Calculated properties

r2SCAN+rVV10 predicts that BaLi2S2 [I4/mmm] has a shear modulus G of 31 GPa and an elastic modulus (E) of 77 GPa.
r²SCAN predicts that A15 niobium-germanium has a shear modulus G of 58 GPa and an elastic modulus (E) of 158 GPa.
r2SCAN+rVV10 gives FeSi2Tb2 [C2/m] a shear modulus G of 66 GPa and an elastic modulus (E) of 161 GPa.
r2SCAN+rVV10 gives Ag4K2S3 [C2/m] a shear modulus G of 16 GPa and an elastic modulus (E) of 43 GPa.
r²SCAN gives B2Nb3 [P4/mbm] a shear modulus G of 178 GPa and an elastic modulus (E) of 429 GPa.
r²SCAN predicts that MoO2V [R-3m] has a shear modulus G of 158 GPa and an elastic modulus (E) of 391 GPa.
r2SCAN+U predicts that Co7MnO48Sr16Te8 [P-1] has a shear modulus G of 58 GPa and an elastic modulus (E) of 153 GPa.
r2SCAN+rVV10 predicts that La4RhTe3 [P2/c] has a shear modulus G of 24 GPa and an elastic modulus (E) of 61 GPa.
r2SCAN+rVV10 predicts that InTe3Y4 [Cmmm] has a shear modulus G of 32 GPa and an elastic modulus (E) of 82 GPa.
r²SCAN predicts that Ba2Si5N8 [Pmn21] has a shear modulus G of 109 GPa and an elastic modulus (E) of 270 GPa.
r2SCAN+rVV10 gives perovskite GdO3Ti a shear modulus G of 82 GPa and an elastic modulus (E) of 217 GPa.
r²SCAN gives AlGeO3 [P-31m] a shear modulus G of 77 GPa and an elastic modulus (E) of 197 GPa.
r2SCAN+rVV10 predicts that CdCu2S2Se2Sn [C2] has a shear modulus G of 23 GPa and an elastic modulus (E) of 62 GPa.
r2SCAN+rVV10 predicts that silver(II) fluorosulfate [P21/c] has a shear modulus G of 6 GPa and an elastic modulus (E) of 17 GPa.
r²SCAN gives Mg27PoSe26 [Fm-3m] a shear modulus G of 45 GPa and an elastic modulus (E) of 110 GPa.
r2SCAN+U+rVV10 gives Cu7FeO32V8 [Cm] a shear modulus G of 49 GPa and an elastic modulus (E) of 129 GPa.
r²SCAN predicts that Ga11Nb18V [C2] has a shear modulus G of 98 GPa and an elastic modulus (E) of 248 GPa.
r²SCAN gives Sc2TiRe3 [R-3m] a shear modulus G of 59 GPa and an elastic modulus (E) of 159 GPa.
r²SCAN gives InIr2Sc [P4/mmm] a shear modulus G of 74 GPa and an elastic modulus (E) of 196 GPa.
r²SCAN gives Al4La2RhSi2 [I4/mmm] a shear modulus G of 57 GPa and an elastic modulus (E) of 141 GPa.
r²SCAN predicts that MoPt3 [Pm-3m] has a shear modulus G of 110 GPa and an elastic modulus (E) of 291 GPa.
PBEsol gives B2Ti2Zn [Cmmm] a shear modulus G of 152 GPa and an elastic modulus (E) of 357 GPa.
r2SCAN+rVV10 predicts that ScAsTe [P4/nmm] has a shear modulus G of 41 GPa and an elastic modulus (E) of 104 GPa.
r²SCAN gives Au2F8Sr [I422] a shear modulus G of 13 GPa and an elastic modulus (E) of 34 GPa.